Computed values

loss of one O atom from adsorbed CCO to the Ru(101̄5) surface, leaving C2* and O* | rev-vdW-DF2 | d(C–O) at the transition state for the bond being cleaved 1.93 angstrom | TS imaginary mode frequency with a frozen slab (absolute value) 469 cm⁻¹ | net Bader charge on the adsorbate in the activated complex -1.34 e | ΔE_ZPE‡ for the forward reaction -0.05 eV
loss of one O atom from adsorbed CH₂CCHC(CH₂)O to the Mo(111) surface, leaving CH₂CCHCCH₂* and O* | rev-vdW-DF2 | d(C–O) at the transition state for the bond being cleaved 1.84 angstrom | TS imaginary mode frequency with a frozen slab (absolute value) 469 cm⁻¹ | net Bader charge on the adsorbate in the activated complex -2.19 e | ΔE_ZPE‡ for the forward reaction -0.07 eV